Within r2SCAN+rVV10 + harmonic transition-state theory on rescaled r2SCAN geometries and vibrations, F migration by the interstitial mechanism in HfB2 (P6/mmm) (in the fastest direction, within the (001) plane) (remark: not checked against measurements; most of the impurity would be trapped at vacancies, so a measured diffusivity would be lower) is found to have a log10 of the diffusion coefficient in m²/s at 100 °C of -25.9, a log10 of the diffusion coefficient in m²/s at 400 °C of -17.0, a log10 of the diffusion coefficient in m²/s at 800 °C of -12.9, a diffusion E$_a$ (local Arrhenius slope, 400 °C) of 1.48 eV and a log10 D$_0$ (D$_0$ in m²/s, T = 400 °C) of -6.0.